DFT results

We ran AM05 on RbCaSbBr6 (space group P-31m) and found that its energy difference ΔE with respect to the P312 ordered configuration is 57.88 meV/atom. We ran DFT (LDA) on KNiRhCl6 (space group P-31m) (remark: doubtful: it includes the strain energy of another functional's geometry) and found that its energy difference ΔE with respect to the P312 ordered configuration is 66.28 meV/atom. When HfZrMoS6 (space group P-31m) is calculated with vdW-DF-cx (remark: doubtful: it includes the strain energy of another functional's geometry), the energy difference ΔE with respect to the P312 ordered configuration is -14.93 meV/atom. We ran revPBE0 on CsGeSbI6 (space group P-31m) (remark: doubtful: it includes the strain energy of another functional's geometry) and found that its energy difference ΔE with respect to the P312 ordered configuration is 63.00 meV/atom.